Calculated properties

Crystal	Space group	Case	Theory	Remark	Result
the gas-phase reaction BHBr2 → BBr + HBr	-	-	CCSD(T)//PBE0-D3(BJ)	not checked against measurements	ΔH_298K of reaction 328.1 kJ mol⁻¹
alpha-GaN	-	magnesium substituting for gallium	r2SCAN with HSE06 band edges	a further charge may be stable; this method missed its lab check	highest stable defect charge state 0.00 e; minimum stable charge q_min -1 e
a vacancy of Mo beside an adatom of H in free-standing monolayer 2H-MoS2	-	-	hybrid DFT (HSE06)	such values missed their lab check	double acceptor level (1−/2−) above E_v 2.31 eV; double acceptor level (1−/2−) below E_c -0.09 eV; (-1/-2) transition level referenced to vacuum -4.07 eV
Rh(Me-amd)(CO)2/O3 process for thermal Rh ALD on Rh(111)	-	doses: 10 Pa for 2 s then 100 Pa for 10 s, with 5 s purges, Me-amd: N,N'-dimethylacetamidinate	a mean-field microkinetic model on optB88-vdW//rev-vdW-DF2 (worse than guessing on published processes)	this model missed its lab check; the model has no sink for the precursor's carbon, so any that stays limits growth; self-limited growth	net growth per cycle (GPC) of Rh at 300 °C 7.3 atoms/nm²
(102)[010] symmetric tilt grain boundary in θ-CuAl2	-	-	DFT (r2SCAN)	not checked against measurements	work of separation, W_sep 2.28 J/m^2
the gas-phase reaction PMe2Et → PMe2 + Et	-	-	PBE0-D3(BJ)	-	P-C bond length to the leaving ligand in the reactant 1.847 Å; cumulative Wiberg-Mayer bond order of the leaving ligand to the remaining fragment 0.96; inverse compliance constant of the breaking bond 279 N/m; q_Bader(leaving ligand) in the reactant -0.50 e; electronic dissociation energy with fragments kept at their geometries in the reactant 337 kJ mol⁻¹
monoclinic ZrO2	No. 14	interstitial hydrogen diffusion, path: the lowest for long-range travel within one plane, charge +1	DFT (r2SCAN)	a rival form or path lies close; not checked against measurements	migration energy E_m at ΔV/V_0 = -1.5% (hydrostatic) 0.509 eV; migration energy E_m at ΔV/V_0 = +1.5% (hydrostatic) 0.458 eV; migration barrier E_m (ε_biaxial = -2%, (001) plane) 0.461 eV; migration barrier E_m (ε_biaxial = +2%, (001) plane) 0.473 eV; activation energy for migration with uniaxial stress along [100] giving -1% strain 0.483 eV; activation energy for migration with uniaxial stress along [100] giving +1% strain 0.483 eV
TiSi2	No. 70	randomly placed interstitial O atoms, 6.2 defects per 100 lattice sites	DFT (PBEsol)	the interstitials may not be on their most stable site	ρ_calc 4.13 g cm⁻³; (V − V_perfect)/V_perfect at equal number of lattice sites (uncertainty ≥ 0.5 pp) 4.0 %
InGaZnO4	No. 10	chromium substituting for gallium, Ga and Zn ordered in rows, charge 0, spin 3/2, about Cs symmetry, nucleus: Ga with 5 O at 1.86 to 2.20 Å, 3.36 Å from the atom with the most spin, mean of 2 alike	r2SCAN on HSE06 geometries	the isotropic part lacks core polarization; in a test radical the isotropic part was over 25% off the all-electron value	isotropic hf interaction constant a of ⁶⁹Ga 34.0 MHz; ⁶⁹Ga anisotropic hyperfine parameter b (A∥ = a + 2b) 0.99 MHz
TiO2 in the amorphous state	-	one H2O molecule	transition-state theory on r2SCAN on r2SCAN+rVV10 geometries	not checked against measurements; a learned potential made the glass; may hold only below about 10^1 Pa; for the intact gas, which may also react with the glass; uncertain by an order of magnitude or more; a real film may be far more permeable; in some cells the gas reacts beyond the saddle, or a lower path may be missing, or the gas only turns or shifts at the saddle	log10 of the permeation coefficient in mol/(m·s·Pa) (low-pressure limit, 25 °C, median of 5 cells) -46.0
non-crystalline HfO2 with 6.7 surface OH groups per square nanometer	-	reaction EtSH → SEt* + H* (by S-H scission; EtSH = ethanethiol), 1.19 nm² supercell	optB88-vdW//r2SCAN+rVV10	r2SCAN+rVV10 missed its lab check on barriers; one patch of a glass that a learned potential made; other bonds change too	E_a from the adsorbed state 0.48 eV; E_TS − E(separated reactants) -0.51 eV
SiMe3Cl adsorbed on W(110), with half a layer of O in threefold hollows (2×1)	-	adsorbed as the whole molecule, 0.88 per square nanometre	r2SCAN+rVV10	at best metastable, as a reacted form is lower in r2SCAN+rVV10	deformation energy of the surface 0.06 eV; deformation energy of the adsorbate 0.05 eV; interaction energy between the deformed adsorbate and the deformed surface -0.76 eV; non-local van der Waals contribution to the adsorption energy -0.47 eV
gas-phase dissociative ionization e⁻ + CoMe(CO) → CoMe⁺ + CO + 2 e⁻	-	-	r2SCAN-D4//ωB97X-D3(BJ)	not checked against measurements	thermochemical threshold at 0 K 9.50 eV
Ti-substituted Pca2₁ Hf0.5Zr0.5O2, 6.25% of cation sites	-	(111)-oriented film at +2% biaxial strain, single Hf15Zr15Ti2O64 special quasirandom structure	r2SCAN+rVV10	-	mean Born dynamical charge of Ti 5.30 e; mean Born dynamical charge of Hf 5.28 e; mean Born dynamical charge of Zr 5.34 e; mean Born dynamical charge of O -2.65 e
dipolar dissociation (DD) channel e⁻ + CH2Cl2 → Cl⁻ + [CH2Cl]⁺ + e⁻ (gas phase)	-	-	PBE0-D3(BJ)//ωB97X-D3(BJ)	not checked against measurements	thermochemical threshold at 0 K 8.63 eV
the gas-phase dissociative electron attachment e⁻ + Ge(OEt)4 → Ge(OEt)3 + OEt⁻	-	-	B2GP-PLYP-D3(BJ)//ωB97X-D3(BJ)	not checked against measurements	thermochemical threshold at 0 K 2.36 eV